compound	symmetry	system	functional	900 K Seebeck coefficient when doped to 1e+18 carriers per cubic centimeter [uV/K]	900 K Seebeck coefficient when doped to 1e+19 carriers per cubic centimeter [uV/K]	900 K Seebeck coefficient when doped to 1e+20 carriers per cubic centimeter [uV/K]	900 K Seebeck coefficient when doped to 1e+21 carriers per cubic centimeter [uV/K]
alpha-sodium monouranate	-	p-type carriers	r2SCAN+SOC	794	596	398	206
gallaborane	C2/c	p-type carriers	HSE06+SOC	745	546	349	160